TM predicts that TiHf2SiO8 (I-4m2, no. 119) has a mean atomic volume of 11.5 A^3/atom.